Computed values

r²SCAN molecular dynamics gives the recoil ejection of HfCl from the surface of rearranged form of bare monoclinic HfO2(001), then modified (added HCl: 2.8 per nm²) (kick along the outward normal to the group HfCl as a whole, which has 5 Hf-O bonds to the surface and whose Hf lies 2.05 Å below the highest atom, 1.06 nm² cell at 0 K, one trajectory after a recoil of 17.85 eV) an ejection angle from the surface normal as the HfClO(OH) clears the surface of 35 deg, a parallel kinetic energy E_∥ of HfClO(OH) on clearing the surface of 0.70 eV, a kinetic energy of HfClO(OH) in its center-of-mass frame as it clears the surface of 0.76 eV, an E_kin of the slab at the instant the ejected HfClO(OH) clears the surface of 1.87 eV and a max atomic displacement (slab atoms, at the time of HfClO(OH) escape) of 2.43 angstrom.